{"compound": "CrTiO2Br2", "space_group": "Pmm2, #25", "method": "r²SCAN+rVV10", "density of states N(E) averaged over approximately E_F ± 0.2 eV [states/eV per atom]": 0.481, "spin polarization ratio near the Fermi energy [%]": 100, "largest atomic spin magnetic moment [μB]": 2.638}
{"compound": "Bi2InAg", "space_group": "P-6m2, #187", "method": "DFT (PBEsol)", "remark": "doubtful", "density of states N(E) averaged over approximately E_F ± 0.2 eV [states/eV per atom]": 0.543}